Simulation summary

Crystal, Case, Functional, Shortest iridium-iridium bond from adsorbate to surface [Å]
atomic Ir adsorbed on Ir(111) precovered with 5.8 CO per nm², slab area 1.03 × 10⁻¹⁴ cm² per cell, rev-vdW-DF2, 2.48